With SevenNet-l3i5 (machine-learned potential), we obtain for a neutral B interstitial in OsO2 in P42/mnm (24-atom cell, O-rich) a formation energy of 1.27 eV.
Calculations on a neutral C-site vacancy in GeSi₄C in P3m1 (24-atom cell, from the pure elements) with PBEsol yield a formation energy of -1.16 eV.
With PBEsol, we obtain for a neutral Al-site vacancy in B8 AlAs (72-atom cell, As-rich) a formation energy of 1.18 eV.
With PBEsol, we obtain for a neutral Ga-site vacancy in alpha2-GaTi₃ (24-atom cell, Ti-rich) (remark: doubtful) a formation energy of 2.73 eV.
Calculations on a neutral P-site vacancy in Ru₂BaP₂ in I4/mmm (25-atom cell, from the pure elements) with PET-OMat-S (machine-learned potential) yield a formation energy of 4.44 eV.
Calculations on a neutral Nb-on-vanadium antisite defect in VNbN₂ in Pmm2 (32-atom cell, from the pure elements) with MACE-MPA-0 (machine-learned potential) yield a formation energy of -0.33 eV.
With MACE-MPA-0+D3(BJ) (machine-learned potential), we obtain for a neutral O interstitial in Cu₂O in Pn-3m (24-atom cell, O-rich) a formation energy of -0.65 eV.
With r2SCAN+rVV10, we obtain for a neutral Mg-on-Sn antisite defect (site 2 of 2) in Sn₃MgO₄ in Pmm2 (32-atom cell, from the pure elements) (remark: doubtful: it includes the strain energy of another functional's geometry) a formation energy of -2.02 eV.